Q: What does MACE-MPA-0 (machine-learned potential) give for the (100) face of ZrNbNO3 (space group P2_1, monoclinic) (10.0 Å film)?
A: The surface energy is 1.19 J/m².

Q: What does MACE-MPA-0 (machine-learned potential) give for the (001) face of Y2PbTe4 (space group C2/m, monoclinic) (6.8 Å film)?
A: The surface energy is 0.52 J/m².

Q: What does DFT (LDA) give for the (110) surface of V8Co (space group I4/mmm) (18.5 Å film) (remark: doubtful: it includes the strain energy of another functional's geometry)?
A: The surface energy is 3.14 J/m².

Task: estimate the DFT (r2SCAN) result for the (10-10) face of Co3Zn (space group R-3m, rhombohedral) (6.5 Å film).
Answer: surface energy 2.10 J/m²

Task: estimate the DFT-PBEsol result for the (100) face of FeIr2 (space group C2/m, monoclinic) (9.3 Å film) (remark: not the ground state).
Answer: surface energy 3.22 J/m²

Task: estimate the HISS result for the (110) face of BeO (space group F-43m, cubic) (8.1 Å film) (remark: doubtful: it includes the strain energy of another functional's geometry).
Answer: surface energy 1.62 J/m²

Q: What does EAM (force field) give for the (010) face of Ta5Co (space group Cmmm, orthorhombic) (13.3 Å film)?
A: The surface energy is 2.11 J/m².

Q: What does r²SCAN+rVV10 give for the (11-20) face of Co2PdNi4 (space group R-3m, rhombohedral) (6.3 Å film) (remark: doubtful: it includes the strain energy of another functional's geometry)?
A: The surface energy is 2.44 J/m².